Computed values

## MgZn5O6 (P31m)
PBEsol+D3 results
calculated band gap: 1.28 eV

## HfSiC2(11-20) surface (P3m1), 8.3 Å thick film
HSE06@PBE results
calculated band gap: 2.01 eV

## ordered SrCl1.5I0.5 (P-6m2)
r²SCAN results
calculated band gap: 3.50 eV

## ThSiO4, (110) thin film, about 13 Å thick, with selenium in place of the outermost oxygen
HSE results
calculated band gap: 2.66 eV

## ordered Hf0.5Zr0.5O2(001) surface (P21), 10.6 Å thick film
HSE06@PBE results
calculated band gap: 4.13 eV

## Si(111) surface, slab thickness 12.6 Å, H-passivated
SCAN results
calculated band gap: 1.25 eV
measured: Si (Fd-3m): band gap = 1.14 eV (undoped)

## Al4As3P (P-43m)
GW (G0W0@PBE) results
calculated band gap: 1.89 eV

## InAl5(010) surface (C2/m), 18.2 Å thick film
LDA results
calculated band gap: 0.00 eV

## ordered In0.6Al0.4P0.8Sb0.2(010) surface (Cm), 6.2 Å thick film
SCAN results
calculated band gap: 0.72 eV

## 2H-AlP
HSE06+D3(BJ) results
calculated band gap: 2.68 eV
measured: AlP (zincblende, F-43m): band gap = 2.45 eV (298 K, indirect)

## zinc-blende CdSe (F-43m)
r2SCANh results
calculated band gap: 1.60 eV
measured: band gap = 1.7 eV (sphalerite, 300 K, direct)

## CsInO2(11-20) surface (P63/mmc), 8.5 Å thick film
GGA-PBEsol results
calculated band gap: 1.61 eV